Computed values

Task: estimate the r2SCAN meta-GGA result for AgCu2Se4Si in I-42m.
Answer: modulus of rigidity (G) 18.2 GPa, Young modulus 50.1 GPa, Poisson coefficient 0.38, ρ 5.49 g cm⁻³, modulus of hydrostatic compression 67.4 GPa and Ranganathan–Ostoja-Starzewski anisotropy index 1.4